Computed values

Q: What does r²SCAN give for a Zn atom (bonded to 4 O; to 5 O without the defect; 2.68 Å from the defect) at an O vacancy holding two H (charge 0; as two H on metals; the missing O was bonded to 1 Ga and 3 Zn; nearest metals Ga at 1.6 Å, Zn at 2.1 Å, Zn at 2.2 Å, Zn at 2.7 Å and Zn at 3.4 Å) in In-Ga-Zn oxide (amorphous, 1:3:6 metal atomic ratio) (remark: not checked against measurements; a learned potential made the glass; with the core hole its sign may differ)?
A: The Zn 1s binding energy shift without final-state effects, relative to the Zn average in the defect-free film is 0.13 eV and the defect-induced initial-state shift in the Zn 1s binding energy of the same atom is 0.23 eV.